monoclinic YGaAl4N6 (space group #8), Ge_{Al} (site 2 of 4), 1 in 8 / PET-MAD-S 1.6 (machine-learned potential) / energy of substitution: 2.86 eV
monoclinic Ge2Sn3SiN8 (space group #6), C_{N} (site 3 of 8), 12.5% C / revTPSS / total magnetic moment per cell: 1 μB / largest on-site spin moment: 0.379 μB
orthorhombic Ta2NbSi6 (space group #21), Al_{Si} (next to 3 Nb, 9 Si and 2 Ta), 4.17% Al / DFT (r2SCAN) / lattice constant a: 4.789 Å / b lattice parameter: 8.297 Å / unit cell dimension c: 6.586 Å / average of the 14 shortest interatomic distances from the doping site: 2.857 Å / volume change per atom: 0.495 %
tetragonal TiNbCN(110) slab (space group #123), 8.7 Å film / LDA (VWN) / DOS near EF (about ±0.2 eV): 0.404 states/eV per atom
rock-salt AgCl (space group Fm-3m), (001) surface, 5.4 Å film / PBE0@PBE / computed band gap: 3.62 eV [measured: bulk AgCl (Fm-3m): band gap 3.28 eV]
monoclinic HfSnSe4 (space group #12), 2D form, 1 layer / PBE+D3(BJ) / heat of formation: -0.70 eV per atom
rutile GeO2 (space group P42/mnm), (100) surface, 6.6 Å film / PBE+D3(BJ) / ionization potential (IP): 8.56 eV
CdI2-type vanadium(IV) telluride, 2D form, 1 layer / DFT (LDA) / DOS near EF (about ±0.2 eV): 0.693 states/eV per atom / spin polarisation of the electronic states near the Fermi level: -20.99 % / largest on-site spin moment: 0.728 μB
monoclinic HfVSe4 (space group #10), 2D form, 1 layer / PBE+D3(BJ) / workfunction: 5.36 eV
rhombohedral Sn2SeTe (space group #166) / DFT (LDA) / computed energy gap between occupied and unoccupied states: 0.000 eV
hexagonal diamond elemental silicon / DFT (PBEsol) / computed minimum vertical band gap: 0.960 eV [measured: Si (Fd-3m): smallest direct gap 3.4 eV (300 K)]
rhombohedral Ag (elemental silver) (space group #166), (0001) surface plane, 4.9 Å film / rev-vdW-DF2 / surface energy γ: 0.98 J/m² [measured: Ag (Fm-3m): mean surface energy 1.1 J/m²]
NaLiNb2O6 (space group R3) / MACE-MPA-0 (machine-learned potential) / average volume per atom: 12.0 Å³/atom
triclinic HfTiBrCl7 (space group #1) / PBE+D3(BJ) / heat of formation: -1.78 eV per atom
orthorhombic Ba2OI2 (space group #72), Li_{i}^×, 30-atom cell, from the pure elements / PBE+D3 (remark: doubtful: it includes the strain energy of another functional's geometry) / energy of formation: 1.78 eV
LaBO3 (lanthanum orthoborate), thin (010)-oriented layer, about 8 Å thick / DFT (PBEsol) / lattice constant a: 5.804 Å / b lattice parameter: 8.220 Å / average distance from each atom to its closest neighbor: 1.568 Å / separation of the outermost nuclei along the surface normal: 7.225 Å